According to LAK on r2SCAN geometries, an In atom (neighbours O at 2.09, 2.10, 2.18, 2.18 and 2.21 Å; nearest metal Zn at 3.26 Å; 4.86 Å from the defect) at an O vacancy (charge +1; the missing O was bonded to 2 In and 1 Ga; nearest metals In at 2.1 Å, In at 2.2 Å, Ga at 3.0 Å, In at 3.2 Å and Ga at 3.5 Å) in a-InGaZnO₄ (remark: not checked against measurements; a learned potential made the glass; it may ionize in a larger cell; the isotropic part lacks core polarization; this form is never the stable one in HSE06) has an a_iso(¹¹⁵In) of 214 MHz, a ¹¹⁵In hyperfine interaction along the principal axis of weakest coupling of 209 MHz, an A_mid(¹¹⁵In) (hyperfine principal value of intermediate magnitude) of 209 MHz and an A_max(¹¹⁵In) (hyperfine principal value of largest magnitude) of 226 MHz.